Simulation summary

According to r2SCAN, orthorhombic As1 Ga2 In1 Sb2 (space group Imm2, no. 44) (+3% uniaxial strain along [001]) has a longest distance from In to its first shell of neighbours of 2.806 Å and a mean transverse strain of -0.904 %.